DFT results

Formula	Case	Functional	Remark	Result
amorphous Si₃N₄ with surface densities of 4.3 NH₂ and 4.3 NH per nm²	reaction N-H* + MoOF4 → N-MoF4(OH)*, 1.16 nm² of surface per supercell	HSE06-D3(BJ)//r2SCAN+rVV10	r2SCAN+rVV10 missed its lab check on barriers; a higher saddle may lie on the way; an electron probably moves on adsorption; its edge-sharing tetrahedra may be unusually reactive; one patch of a glass that a learned potential made; the saddle may be that of another motion; the slab has a lower form	ETS − EIS, with the adsorbed state as initial state (IS) 1.43 eV
zinc-blende AlAs	Si atom occupying an Al lattice site	hybrid DFT (HSE06)	a further charge may be stable; this method missed its lab check	maximum stable charge state, q_max 1 e; lowest thermodynamically stable charge state 0.00 e
methylated amorphous SiO2 (a model of SiOCH), with 2.8 Si-CH3 and 1.4 OH per nm²	MoO2Cl2 adsorbed on a full inhibitor layer of trimethoxy(propyl)silane (bound by Si(nPr)(OMe)3 + H* → SiC5H13O2* + CH4O; 0.7 per nm²), 1.45 nm² cell	ωB97M-V//r2SCAN+rVV10	not checked against measurements; one patch of a glass that a learned potential made; the slab may have a lower form	adsorption energy of the intact molecule, negative when bound -0.58 eV
cubic (B1) AlN with 8.33% cation-site Mg and 8.33% anion-site O substitution	stress-free, Al₄₄Mg₄N₄₄O₄ SQS supercell, one configuration	DFT-PBEsol	the same calculation in HSE06 missed its lab check	calculated band gap Eg (counting any defect levels) 4.38 eV
the gas-phase reaction Hf(NMe2)3(NSi2H6) → Hf(NMe2)3 + NSi2H6	NSi2H6: disilylamido	a collision-limit estimate on CCSD(T)//PBE0-D3(BJ)	not checked against measurements	log₁₀ of the upper-bound high-pressure-limit rate coefficient in s⁻¹ at 200 °C -35.4; log₁₀ of the upper-bound high-pressure-limit rate coefficient in s⁻¹ at 300 °C -25.8; log₁₀ of the upper-bound high-pressure-limit rate coefficient in s⁻¹ at 400 °C -19.0
Pt(111) surface carrying 11.2 adsorbed iodine atoms per nm², with no termination before adsorption	reaction HI(g) → I(surface) + 1/2 H2(g), periodic surface cell, 0.80 nm² in area	RPBE//r2SCAN+rVV10	r2SCAN+rVV10 missed its lab check; a rebuilt layer, which a real surface needn't reach; r2SCAN+rVV10's magnetism here may be an artefact	average reaction energy from zero to this coverage -0.37 eV
the second intermediate in the aqueous cleavage of the Si-Si bond of Si(OH)3-SiH3 (a cluster model of silicon) by OH⁻	3 further explicit waters, etchant at 1 mol/L, associative path; at this point: with the bond broken and a new group on the center	ωB97M-V/SMD//B3LYP-D4	-	IAO-derived charge of the silicon center 1.94 e; IAO charge on the leaving Si -0.27 e
Ni(tmeda)(CH3)Cl adsorbed on Al/Ni-terminated NiAl(110)	tmeda: tetramethylethylenediamine	rev-vdW-DF2	a bond is so stretched that an adsorbate may be little more than its pieces	adsorbate net charge from Bader charge analysis -0.79 e; adsorption-induced work function change at a coverage of one adsorbate per 1.64 nm² -1.10 eV; highest harmonic vibrational frequency of the adsorbate 3057 cm-1
symmetric tilt grain boundary in hcp Ru with tilt axis [12̄10] and grain boundary plane (101̄7)	-	LAK + Landauer transport	the same calculation in r2SCAN missed its lab check	AR 0.689 fΩ m²; electron reflection coefficient R (mean) 54.5 %; area-normalised Landauer conductance, G/A 0.7903 ×10¹⁵ S/m²
reaction Ti(CH3)2Cp2* → Ti(CH3)Cp2* + CH3* on Al-terminated Al3Ti(110)	-	RPBE//rev-vdW-DF2	it probably has a faster way to split; an earlier saddle may be higher	transition-state level on the energy profile, with the gas-phase reactant as zero 0.40 eV
reaction (CF₃)₂CHOH(g) + e⁻ → CF₃CHCF₃(g) + OH⁺(g) + 2e⁻	parent molecule: hexafluoroisopropanol	PBE0-D3(BJ)//ωB97X-D3(BJ)	-	0 K thermochemical threshold energy 16.86 eV
Ag substituting for Sc at the Σ5 (210)[001] symmetric tilt grain boundary in L1_2-Al₃Sc	solute at the Sc site with the most free volume, 1 atom per 1.12 nm²	DFT (r2SCAN)	not checked against measurements; the solute relaxes over 1 Å off that site	segregation energy relative to a substitutional site in bulk Al₃Sc (negative = favorable segregation) -0.71 eV
Cr(CO)₆(ads) on clean W(110)	non-dissociative adsorption, θ = 0.88 nm⁻²	r2SCAN+rVV10	at best metastable, as a reacted form is lower in r2SCAN+rVV10	Q_Bader(adsorbate), net -3.45 e; work function change upon adsorption 0.06 eV
cluster of 2 Cu atoms on TiN(111) where the next N layer is replaced in full by NH	best structure from the search, no reaction with the substrate	RPBE	the same calculation in r2SCAN+rVV10 missed its lab check; an idealized termination	island binding energy per atom with respect to well-separated adatoms (> 0 if bound) 0.35 eV; adatom detachment energy (one atom, final state an isolated adatom) 0.70 eV; energy per metal atom referenced to the bulk phase of the metal 1.66 eV; average energy per atom needed to remove all atoms of the cluster from the surface to vacuum as free atoms 1.38 eV
adsorbed O atom on Si-terminated t-WSi₂(112)	-	RPBE//rev-vdW-DF2	the same calculation in rev-vdW-DF2 missed its lab check; the surface itself rearranges	formation energy relative to H₂O(g) and H₂(g) -0.55 eV
cleavage of the Si–O bond by aqueous H₂PO₄⁻ in the SiF₃-OSiH₃ cluster model of SiO₂	microsolvated by 3 extra waters, 1 mol/L etchant, associative route	ωB97M-V/SMD//B3LYP-D4	this method missed its lab check	electronic energy of the fourth transition state (hydrogen transfer) relative to the isolated reactants -57.2 kJ mol⁻¹; electronic energy ΔE of the fourth reaction intermediate (adduct) referenced to infinitely separated reactants -69.0 kJ mol⁻¹; electronic energy of the 5th TS (Si-O bond breaks) minus the sum of the electronic energies of the isolated reactants -51.5 kJ mol⁻¹; product complex (PC) electronic energy relative to infinitely separated reactants -70.9 kJ mol⁻¹
polar orthorhombic (Pca21) HfO2 with Si on 6.25% of the cation sites	(001) film at -2% biaxial strain, one quasi-random Hf30Si2O64 cell, lowest unconstrained path found for polarization reversal in 32 formula units	r2SCAN+rVV10	not checked against measurements; the saddle is unconfirmed	transition-state energy for polarization switching, relative to the initial polar state 15.8 meV per formula unit
bare Ir(111)	reaction C5H5* + H* → CpH (ligand's removal by adsorbed hydrogen; following CpH → C5H5* + H*), 1.02 nm² cell	r2SCAN+rVV10	-	ZPVE correction to the activation barrier -0.03 eV; ZPE(separated products) − ZPE(initial state) 0.06 eV
amorphous InGaZnO4 of low density (4.75 g/cm³)	In atom (neighbours O at 2.04, 2.06, 2.13, 2.18 and 2.31 Å; nearest metal Ga at 2.92 Å; 4.5 Å from the defect) at an O vacancy (charge +1; the missing O was bonded to 1 In and 3 Zn; nearest metals In at 2.1 Å, Zn at 2.1 Å, Zn at 2.4 Å, Zn at 3.0 Å and Zn at 3.1 Å)	HSE06 on r2SCAN geometries	a learned potential made the glass; it may ionize in a larger cell; this form is never the stable one in HSE06	Ns↑ − Ns↓ in the atom's PAW sphere 0.009 electrons; np↑ − np↓ within the atomic PAW sphere 0.003 electrons; local d spin magnetization in the PAW sphere 0.000 electrons
unsupported (011) nanosheet comprising 8 cationic layers of orthorhombic Pca21-Hf₀.₅Zr₀.₅O₂	polar along c, alternating Hf/Zr cation planes, 37 Å² surface cell with 1 O per face exchanged for 2 Cl each, faces named after the polarization direction as cut	r2SCAN+rVV10	not checked against measurements; the film left that phase as it relaxed, and what it became depends on the search	area-normalized excess energy ΔE/2A (average of both faces, relative to the crystal and free HCl and H₂O at 0 K) 0.880 J/m2; energy above the monoclinic bulk (space group P21/c), with HCl and H₂O referenced to the free molecules at 0 K 296.1 meV per cation; E_vac at the face with positive polarisation charge referenced to E_vac at the face with negative polarisation charge -0.08 eV
gas-phase dissociative electron attachment e⁻ + GeEt4 → GeEt3 + C2H5⁻	-	B2GP-PLYP-D3(BJ)//ωB97X-D3(BJ)	not checked against measurements	0 K thermochemical threshold energy 3.59 eV
wurtzite ZnO with 4.17% Li and 4.17% Al on the cation sublattice	unstressed single-domain crystal, disorder represented by a single Zn₄₄Li₂Al₂O₄₈ quasirandom cell	DFT (r2SCAN)	not checked against measurements	stress-form piezoelectric constant (e33) 1.24 C/m²; stress-form piezoelectric constant (e31) -0.63 C/m²; stress-form piezoelectric constant (e15) -0.48 C/m²; effective thin-film piezoelectric coefficient e31,f -1.24 C/m²
layer of adsorbed C5H7O2 on a Mo(110) slab	1.12 nm² cell, acac: acetylacetonate	RPBE//rev-vdW-DF2	not checked against measurements; a forced packing, past saturation	ΔEf per adsorbate at θ = 4.5 nm⁻² (ref. CH₄(g), H₂O(g), H₂(g)) 6.76 eV
the gas-phase ion-pair formation e⁻ + Nb(NtBu) → Nb⁻ + NtBu⁺ (rearranged) + e⁻	-	B2GP-PLYP-D3(BJ)//ωB97X-D3(BJ)	not checked against measurements; an atom's spin-orbit lowering may be too small	0 K thermochemical threshold energy 10.92 eV